According to r2SCAN, TaVMo6 in Cmmm has a unscreened plasma energy of free electrons of 7.05 eV, a least unscreened plasma energy over polarisations of 6.82 eV, a lowest plasmon of 11.09 eV, a plasmonic quality −ε1/ε2 at 633 nm of 0.10, a sunlight absorbed by an opaque piece of 34 % and a daylight through a 10 nm film of 15 %.
According to r2SCAN+rVV10, LaIrSb in I4_1md has a unscreened plasma energy of free electrons of 2.74 eV, a least unscreened plasma energy over polarisations of 2.06 eV, a lowest plasmon of 13.82 eV, a sunlight absorbed by an opaque piece of 51 %, a daylight through a 10 nm film of 31 % and a width of hyperbolic range of 0.00 eV.
At the r2SCAN level, Sc4Rh2PtIn in R-3m shows a unscreened plasma energy of free electrons of 4.76 eV, a lowest plasmon of 12.52 eV, a plasmonic quality −ε1/ε2 at 633 nm of 0.34, a sunlight absorbed by an opaque piece of 41 %, a daylight through a 10 nm film of 51 % and a width of hyperbolic range of 0.00 eV.
According to r2SCAN, ordered Ba0.5Sr0.5Mg5 in Pmmm has a unscreened plasma energy of free electrons of 4.41 eV, a least unscreened plasma energy over polarisations of 4.03 eV, a lowest plasmon of 9.59 eV, a plasmonic quality −ε1/ε2 at 633 nm of 1.1, a sunlight absorbed by an opaque piece of 27 % and a daylight through a 10 nm film of 28 %.
According to r2SCAN, YScNb2Ge2 in P4mm has a unscreened plasma energy of free electrons of 3.55 eV, a least unscreened plasma energy over polarisations of 2.36 eV, a lowest plasmon of 16.82 eV, a sunlight absorbed by an opaque piece of 48 %, a daylight through a 10 nm film of 22 % and a width of hyperbolic range of 0.00 eV.
At the r2SCAN level, ZrMo4 in I4/m shows a unscreened plasma energy of free electrons of 6.51 eV, a least unscreened plasma energy over polarisations of 6.21 eV, a lowest plasmon of 10.95 eV, a plasmonic quality −ε1/ε2 at 633 nm of 0.12, a sunlight absorbed by an opaque piece of 33 % and a daylight through a 10 nm film of 15 %.
At the r2SCAN+rVV10 level, AuSnSe2 in R-3m shows a unscreened plasma energy of free electrons of 3.28 eV, a least unscreened plasma energy over polarisations of 2.85 eV, a lowest plasmon of 1.14 eV, an interband onset of 1.59 eV, a width of clear window above plasmon of 0.45 eV and a sunlight absorbed by an opaque piece of 68 %.
At the r2SCAN level, SrMnCoP2 in I-4m2 shows a unscreened plasma energy of free electrons of 2.77 eV, a least unscreened plasma energy over polarisations of 2.68 eV, a lowest plasmon of 16.37 eV, a sunlight absorbed by an opaque piece of 58 %, a daylight through a 10 nm film of 38 % and a width of hyperbolic range of 0.00 eV.
At the r2SCAN level, ErTiGe in P4/nmm shows a unscreened plasma energy of free electrons of 2.82 eV, a least unscreened plasma energy over polarisations of 1.63 eV, a lowest plasmon of 15.92 eV, a sunlight absorbed by an opaque piece of 52 %, a daylight through a 10 nm film of 25 % and a width of hyperbolic range of 0.00 eV.
According to r2SCAN, ThCr2Ge2 in I4/mmm has a unscreened plasma energy of free electrons of 2.22 eV, a least unscreened plasma energy over polarisations of 2.10 eV, a lowest plasmon of 16.11 eV, a sunlight absorbed by an opaque piece of 52 %, a daylight through a 10 nm film of 21 % and a width of hyperbolic range of 0.00 eV.
According to r2SCAN, Zr3Ni in Cmcm has a unscreened plasma energy of free electrons of 2.69 eV, a least unscreened plasma energy over polarisations of 2.31 eV, a lowest plasmon of 16.04 eV, a plasmonic quality −ε1/ε2 at 633 nm of 0.12, a sunlight absorbed by an opaque piece of 37 % and a daylight through a 10 nm film of 18 %.
According to r2SCAN, Nb4AuZnC2 in P-6m2 has a unscreened plasma energy of free electrons of 3.71 eV, a least unscreened plasma energy over polarisations of 3.29 eV, a lowest plasmon of 17.32 eV, a sunlight absorbed by an opaque piece of 44 %, a daylight through a 10 nm film of 22 % and a width of hyperbolic range of 0.00 eV.
At the r2SCAN level, TiNbAl in Pnma shows a unscreened plasma energy of free electrons of 2.39 eV, a least unscreened plasma energy over polarisations of 2.14 eV, a lowest plasmon of 18.26 eV, a sunlight absorbed by an opaque piece of 41 %, a daylight through a 10 nm film of 17 % and a width of hyperbolic range of 0.00 eV.
At the r2SCAN level, ThB6 in Pm-3m shows a unscreened plasma energy of free electrons of 6.57 eV, a lowest plasmon of 10.83 eV, a plasmonic quality −ε1/ε2 at 633 nm of 0.21, a sunlight absorbed by an opaque piece of 42 %, a daylight through a 10 nm film of 59 % and a mean interband ε2 from 800 to 2500 nm of 3.9.
According to r2SCAN, TiCrP in P-62m has a unscreened plasma energy of free electrons of 2.04 eV, a least unscreened plasma energy over polarisations of 1.82 eV, a lowest plasmon of 21.88 eV, a sunlight absorbed by an opaque piece of 42 %, a daylight through a 10 nm film of 15 % and a width of hyperbolic range of 0.00 eV.
At the r2SCAN level, LaZn2 in Fd-3m shows a unscreened plasma energy of free electrons of 4.37 eV, a lowest plasmon of 11.65 eV, a plasmonic quality −ε1/ε2 at 633 nm of 0.45, a sunlight absorbed by an opaque piece of 31 %, a daylight through a 10 nm film of 20 % and a mean interband ε2 from 800 to 2500 nm of 56.
According to r2SCAN+rVV10, Cu3Bi in P-3m1 has a unscreened plasma energy of free electrons of 6.29 eV, a least unscreened plasma energy over polarisations of 5.91 eV, a lowest plasmon of 13.57 eV, a plasmonic quality −ε1/ε2 at 633 nm of 1.3, a sunlight absorbed by an opaque piece of 29 % and a daylight through a 10 nm film of 33 %.
According to r2SCAN, Y4NiRh3 in Pmmm has a unscreened plasma energy of free electrons of 4.64 eV, a least unscreened plasma energy over polarisations of 3.91 eV, a lowest plasmon of 11.37 eV, a plasmonic quality −ε1/ε2 at 633 nm of 0.47, a sunlight absorbed by an opaque piece of 40 % and a daylight through a 10 nm film of 45 %.
At the r2SCAN level, Sr2InGa3 in Cm shows a unscreened plasma energy of free electrons of 2.68 eV, a least unscreened plasma energy over polarisations of 2.27 eV, a lowest plasmon of 11.96 eV, a sunlight absorbed by an opaque piece of 42 %, a daylight through a 10 nm film of 13 % and a width of hyperbolic range of 0.00 eV.
At the r2SCAN level, Mo12AlGe3 in Pmmm shows a unscreened plasma energy of free electrons of 5.20 eV, a least unscreened plasma energy over polarisations of 5.03 eV, a lowest plasmon of 21.92 eV, a sunlight absorbed by an opaque piece of 38 %, a daylight through a 10 nm film of 13 % and a width of hyperbolic range of 0.00 eV.
At the r2SCAN level, Mg3PdAu2 in P4/mmm shows a unscreened plasma energy of free electrons of 7.89 eV, a least unscreened plasma energy over polarisations of 7.41 eV, a plasmonic quality −ε1/ε2 at 633 nm of 1.5, a sunlight absorbed by an opaque piece of 17 %, a daylight through a 10 nm film of 28 % and a width of hyperbolic range of 0.00 eV.
At the r2SCAN level, YAu2Zn in Fm-3m shows a unscreened plasma energy of free electrons of 6.78 eV, a lowest plasmon of 12.11 eV, a plasmonic quality −ε1/ε2 at 633 nm of 1.7, a sunlight absorbed by an opaque piece of 23 %, a daylight through a 10 nm film of 44 % and a mean interband ε2 from 800 to 2500 nm of 34.
At the r2SCAN level, CuAgSn4 in C2/c shows a unscreened plasma energy of free electrons of 5.26 eV, a least unscreened plasma energy over polarisations of 3.98 eV, a lowest plasmon of 12.33 eV, a plasmonic quality −ε1/ε2 at 633 nm of 0.94, a sunlight absorbed by an opaque piece of 22 % and a daylight through a 10 nm film of 14 %.
According to r2SCAN, Pt3Cu4 in R3 has a unscreened plasma energy of free electrons of 4.35 eV, a lowest plasmon of 23.71 eV, a plasmonic quality −ε1/ε2 at 633 nm of 0.41, a sunlight absorbed by an opaque piece of 34 %, a daylight through a 10 nm film of 21 % and a width of hyperbolic range of 0.00 eV.